Simulation summary

VN (100)–monolayer α-In$_{2}$Se$_{3}$ (tetrahedral In down) interface by r2SCAN+rVV10 => unrelaxed interfacial cleavage energy 0.425 J/m^2, interlayer distance 3.10 Å, contact work function 3.80 eV, E$_{vac}$(with sheet) − E$_{vac}$(without sheet) 1.58 eV
NiZrGe (Pnma) by r2SCAN => mass density 7.93 g/cm^3, energy relative to competing phases 33 meV/atom, cohesion energy 5.56 eV/atom, N(E$_{F}$) 0.17 per eV per atom
I4/mmm Sr4P2O(001) on P63mc ZnO(10-10) by r2SCAN+rVV10 => work of interfacial separation 1.54 J/m^2, d$_{min}$ (film–substrate) 2.22 Å, interfacial dipole shift -1.09 eV
β-W (100)/Ca$_{3}$SnO (100), coincidence cell 2 by r2SCAN+rVV10 => d$_{min}$ (film–substrate) 1.98 Å, interfacial dipole shift 3.01 eV